{"formula": "Al₃GaBAs₅", "sg": "No. 160", "xc": "HSE06", "a-axis lattice constant [Å]": 3.898, "c-axis lattice parameter [Å]": 48.07, "calculated density [g/cm³]": 4.221, "nearest-neighbor distance averaged over all atoms [Å]": 2.338, "min. internuclear distance [Å]": 2.063}
{"formula": "AlCuCo", "sg": "No. 156", "xc": "PBEsol", "a-axis lattice constant [Å]": 2.630, "c-axis lattice parameter [Å]": 5.978}
{"formula": "ZnCuMg₄", "sg": "No. 97", "xc": "r²SCAN", "a-axis lattice constant [Å]": 6.568, "c-axis lattice parameter [Å]": 5.152, "calculated density [g/cm³]": 3.380, "nearest-neighbor distance averaged over all atoms [Å]": 2.707, "min. internuclear distance [Å]": 2.576}
{"formula": "beta-tungsten silicide", "case": "substitutional Cd on the Si site, substituted fraction x = 1/18", "xc": "r²SCAN", "a-axis lattice constant [Å]": 4.652, "c-axis lattice parameter [Å]": 6.576, "doped-site bond distance d_avg, averaged over the 10 nearest neighbours [Å]": 2.701, "relative change in volume per atom [%]": 2.496}
{"formula": "Ru₅Nb₃Ta₂", "sg": "No. 10", "case": "substitutional Ti on the Ta site, substituted fraction x = 1/6", "xc": "r²SCAN", "a-axis lattice constant [Å]": 6.910, "lattice constant b [Å]": 3.075, "c-axis lattice parameter [Å]": 7.418, "doped-site bond distance d_avg, averaged over the 8 nearest neighbours [Å]": 2.638, "relative change in volume per atom [%]": -0.644}
{"formula": "AlCuAuMn", "sg": "No. 216", "xc": "r²SCAN", "a-axis lattice constant [Å]": 6.158}
{"formula": "In2Al5As7", "sg": "Cm", "xc": "r²SCAN", "a-axis lattice constant [Å]": 13.58, "lattice constant b [Å]": 4.096, "c-axis lattice parameter [Å]": 12.29}
{"formula": "Rh₇Yb₄Ge₆", "sg": "No. 229", "case": "substitutional Co on the Rh site (4-fold site), substituted fraction x = 1/14", "xc": "PBEsol", "a-axis lattice constant [Å]": 8.237, "doped-site bond distance d_avg, averaged over the 4 nearest neighbours [Å]": 2.463, "relative change in volume per atom [%]": -0.701}
{"formula": "rock-salt TaC", "sg": "Fm-3m", "case": "Cu substituting for Ta, 1 in 16", "xc": "r²SCAN", "a-axis lattice constant [Å]": 4.461, "doped-site bond distance d_avg, averaged over the 6 nearest neighbours [Å]": 2.290, "relative change in volume per atom [%]": -0.042}
{"formula": "Ru₃SmB₂", "sg": "No. 191", "case": "substitutional La on the Sm site, substituted fraction x = 1/6", "xc": "PBEsol", "a-axis lattice constant [Å]": 5.520, "c-axis lattice parameter [Å]": 2.956, "doped-site bond distance d_avg, averaged over the 20 nearest neighbours [Å]": 3.146, "relative change in volume per atom [%]": 0.443}
{"formula": "Zr₃HfSe₆Te₂", "sg": "No. 156", "case": "substitutional Sb on the Se site (site 2 of 6), substituted fraction x = 1/24", "xc": "r2SCAN+D3(BJ)", "a-axis lattice constant [Å]": 3.825, "doped-site bond distance d_avg, averaged over the 3 nearest neighbours [Å]": 2.846, "relative change in volume per atom [%]": -0.054}
{"formula": "Ga₃In₅Sb₈", "sg": "No. 1", "xc": "r²SCAN", "a-axis lattice constant [Å]": 4.525, "lattice constant b [Å]": 7.847, "c-axis lattice parameter [Å]": 15.68}